PBE0-D3(BJ)//ωB97X-D3(BJ) predicts that the gas-phase dissociative electron attachment e⁻ + SiI(OMe)3 → Si(OMe)3 + I⁻ (remark: not checked against measurements) has an Eth (thermochemical, 0 K) of 0.60 eV.

ωB97M-V//ωB97X-D3(BJ) predicts that the gas-phase ion-pair formation e⁻ + HfCl3(NH3) → HfCl2(NH3)⁺ + Cl⁻ + e⁻ (remark: not checked against measurements) has an Eth (thermochemical, 0 K) of 7.57 eV.

CCSD(T)//ωB97X-D3(BJ) predicts that the gas-phase dissociative electron attachment e⁻ + SnF(OH)2 → SnF(OH) + OH⁻ (remark: not checked against measurements) has an Eth (thermochemical, 0 K) of -0.12 eV.

r2SCAN-D4//ωB97X-D3(BJ) gives the gas-phase dissociative electron attachment e⁻ + SiH2F(NsBu2) → SiHF(NsBu2) + H⁻ (remark: not checked against measurements) an Eth (thermochemical, 0 K) of 3.13 eV.

ωB97M-V//ωB97X-D3(BJ) predicts that the gas-phase dissociative ionization e⁻ + GeFI → GeF + I⁺ + 2 e⁻ (remark: not checked against measurements) has an Eth (thermochemical, 0 K) of 13.09 eV.

CCSD(T)//ωB97X-D3(BJ) predicts that the gas-phase dissociative electron attachment e⁻ + GeMeCl3 → GeCl3⁻ + CH3 (remark: not checked against measurements) has an Eth (thermochemical, 0 K) of -0.42 eV.

r2SCAN-D4//ωB97X-D3(BJ) predicts that the gas-phase dissociative ionization e⁻ + Ru(Me-amd)2(CO)2 → Ru(Me-amd)(CO)2 + Me-amd⁺ (rearranged) + 2 e⁻ (Me-amd: N,N'-dimethylacetamidinato) (remark: not checked against measurements) has an Eth (thermochemical, 0 K) of 11.26 eV.

B2GP-PLYP-D3(BJ)//ωB97X-D3(BJ) predicts that the gas-phase DI channel e⁻ + InFI2 → 2e⁻ + InI2⁺ + F (remark: not checked against measurements) has an Eth (thermochemical, 0 K) of 11.70 eV.

r2SCAN-D4//ωB97X-D3(BJ) predicts that the gas-phase dissociative ionization e⁻ + GeCl4(NMe3) → GeCl3(NMe3) + Cl⁺ + 2 e⁻ (remark: not checked against measurements) has an Eth (thermochemical, 0 K) of 16.14 eV.

r2SCAN-D4//ωB97X-D3(BJ) gives the gas-phase dissociative ionization e⁻ + Ru(C4H6)(CO)3 → Ru(CO)3⁺ + 1,3-C4H6 + 2 e⁻ (ligand: butadiene) (remark: not checked against measurements) an Eth (thermochemical, 0 K) of 10.44 eV.

CCSD(T)//ωB97X-D3(BJ) gives the gas-phase dissociative electron attachment e⁻ + BHBr → BBr⁻ + H (remark: not checked against measurements) an Eth (thermochemical, 0 K) of 2.50 eV.

r2SCAN-D4//ωB97X-D3(BJ) predicts that the gas-phase dissociative ionization e⁻ + CHF2CF2CHF2 → CHF2CF2CF2 + H⁺ + 2 e⁻ (parent molecule: 1,1,2,2,3,3-hexafluoropropane) has an Eth (thermochemical, 0 K) of 17.70 eV.